* Cl substituting for Ni at the metastable form of the coincidence interface of NiAl(110) with N-terminated wurtzite AlN(000-1), interfacial solute density of one atom per 0.93 nm², 8:11 surface cells in coincidence at 12.4°, AlN side strained by 3.7% and -2.7%: r2SCAN meta-GGA (remark: not checked against measurements; an idealized interface, with no sites tried inside the AlN; the clean interface may be only metastable; the conductor would break within itself first; the fracture surfaces are metastable) E$_{FS}$^seg, bulk NiAl substitutional site to NiAl fracture surface (negative if bound) -6.50 eV
* Cl substituting for Ni at the NiAl(110)/Ta-terminated WC-type TaN(0001) coincidence interface, interfacial solute density of one atom per 1.51 nm², 13:20 surface cells in coincidence at 16.1°, TaN side strained by 1.5% and -0.6%: r2SCAN meta-GGA (remark: not checked against measurements; an idealized interface, with no sites tried inside the TaN; the host has moments that may be an artifact; the conductor would break within itself first) E$_{FS}$^seg, bulk NiAl substitutional site to NiAl fracture surface (negative if bound) -5.03 eV